Simulation summary

r2SCAN run on hexagonal GaN, substitutional chlorine on the nitrogen site, with 12.5% chlorine finished: a-axis lattice constant = 3.280 Å, c lattice constant = 5.404 Å, doped-site bond distance d_avg, averaged over the 4 nearest neighbours = 2.475 Å, per-atom volume change ΔV/V0 = 10.75 %
rVV10 run on Ga6Te5Se [Cm] finished: formation energy = -0.37 eV per atom
HSE06 run on Zn4S2SeTe [P-4m2], neutral sulfur vacancy, 32 atoms/cell finished: average outward displacement of the defect's nearest neighbors = 0.031 Å, maximum atomic displacement in the host lattice = 0.767 Å
PBEsol run on Ba2CuZn (10-10) surface [P6_3/mmc], film 3.9 angstroms in thickness (remark: doubtful: the k-mesh, or the interpolation on it, may be too coarse) finished: near-Fermi-level density of states (DOS, window half-width ≈ 0.2 eV) = 1.278 states/eV per atom
PET-OMat-S (machine-learned potential) run on MnCo4Ni2 [Cm] finished: cell volume per atom = 10.8 Å³/atom
PBEsol run on La2Pt3AuSi4 [P-4m2] finished: near-Fermi-level density of states (DOS, window half-width ≈ 0.4 eV) = 0.440 states/eV per atom
PET-OMat-S (machine-learned potential) run on Ca3Pt2In3 [P-62m] finished: cell volume per atom = 25.5 Å³/atom
r2SCAN+SOC run on Y4BiAs2Se [P2/m], substitutional zirconium on the yttrium site (next to 3 As, 2 Bi and 1 Se), 1/16 substitution finished: near-Fermi-level density of states (DOS, window half-width ≈ 0.4 eV) = 0.300 states/eV per atom
PBEsol run on In4NP2As [Cm], (010) surface, 10.1 Å film finished: valence band maximum below the vacuum level = 5.07 eV
TASK run on ZrVS2Se2 [P2/m], sheet, 2 layers finished: near-Fermi-level density of states (DOS, window half-width ≈ 0.2 eV) = 0.345 states/eV per atom, electron spin polarization in an energy window around EF = 83.04 %, largest atomic spin magnetic moment = 1.545 Bohr magnetons
r2SCAN run on Sc5ZrIn4 (110) surface [P4/mmm], film 7.0 angstroms in thickness finished: theoretical band gap = 0.00 eV
HISS run on Hf3ZrTaS10 [P3m1], neutral sulfur vacancy (site 4 of 10), 45 atoms/cell finished: near-Fermi-level density of states (DOS, window half-width ≈ 0.4 eV) = 0.145 states/eV per atom
PET-OMAD-S+D3(BJ) (machine-learned potential) run on Hg2ZnSTe2 (100) surface [I-4m2], film 4.3 angstroms in thickness finished: surface energy = 0.40 J m⁻²
HISS run on Sc2Pd2Sn [P4/mbm] finished: near-Fermi-level density of states (DOS, window half-width ≈ 0.4 eV) = 0.405 states/eV per atom
PBEsol run on Bi3AsS3 [P2_1/m], neutral bismuth antisite on the sulfur site (site 2 of 3), 28 atoms/cell finished: theoretical energy separation between the highest filled and lowest empty states = 0.000 eV
PET-OMat-S (machine-learned potential) run on Y2HfN3 [I4/mmm], substitutional bismuth on the yttrium site, 1/10 substitution finished: substitution energy E_sub = 5.87 eV
HSE06 run on InAl3P3Sb [Pm] finished: formation energy = -0.46 eV per atom
HSE06 run on L12 NbRu3 [Pm-3m], Lu substituting for Nb, 1 in 8 finished: near-Fermi-level density of states (DOS, window half-width ≈ 0.4 eV) = 0.865 states/eV per atom
PBEsol run on AgBiSF2 [Cmcm] finished: formation energy = -1.32 eV per atom
AM05 run on SrIr2Ge2 [I4/mmm], substitutional ruthenium on the iridium site, 1/10 substitution finished: near-Fermi-level density of states (DOS, window half-width ≈ 0.4 eV) = 0.299 states/eV per atom
mBEEF run on ZrTaC2 (010) surface [Pmmn], film 4.6 angstroms in thickness finished: near-Fermi-level density of states (DOS, window half-width ≈ 0.2 eV) = 0.372 states/eV per atom
HSE03 run on CrPd8 (110) surface [I4/mmm], film 11.6 angstroms in thickness (remark: not the ground state) finished: near-Fermi-level density of states (DOS, window half-width ≈ 0.2 eV) = 0.762 states/eV per atom, electron spin polarization in an energy window around EF = 59.38 %, largest atomic spin magnetic moment = 3.561 Bohr magnetons
HSE06+D3(BJ) run on SbBO3 [P-1], two-dimensional crystal, N = 2 layers finished: theoretical band gap = 4.34 eV
HISS run on Y6BiSe5 (010) surface [C2/m], film 6.1 angstroms in thickness finished: near-Fermi-level density of states (DOS, window half-width ≈ 0.2 eV) = 0.579 states/eV per atom
PBEsol run on Ga2SnBi2 [I4/mmm] finished: near-Fermi-level density of states (DOS, window half-width ≈ 0.2 eV) = 0.450 states/eV per atom
HSE06 run on MoPd2 (0001) surface [R-3m], film 13.5 angstroms in thickness finished: theoretical band gap = 0.00 eV
SevenNet-0 (machine-learned potential) run on LuAgTe2 (101) surface [P-42_1m], film 7.7 angstroms in thickness finished: surface energy = 0.32 J m⁻²
r2SCAN+D3(BJ) run on HfZrBr4Cl2 [C2] finished: cell volume per atom = 29.2 Å³/atom
HSE06 run on Cs2AgCl7 (010) surface [I4/mmm], film 3.8 angstroms in thickness finished: average nearest-neighbour interatomic distance = 2.523 Å, vertical distance between the film's topmost and bottommost nuclei = 3.230 Å, shortest nearest-neighbor distance = 2.274 Å
HSE06 run on Y2Fe3Si [P6_3/mmc] finished: net spin moment = 1.01 μ_B/atom
BEEF-vdW run on Ta2W2Se7Te [Pm], substitutional iron on the tantalum site (next to 5 Se and 1 Te), 1/4 substitution (remark: doubtful) finished: net spin magnetization integrated over the cell = 0.691 Bohr magnetons
PBEsol run on GeBiSbTe4, substitutional lead on the bismuth site in a sheet, 1/4 substitution finished: theoretical largest Eg near the Fermi energy = 0.775 eV, theoretical energy separation between the highest filled and lowest empty states = 0.000 eV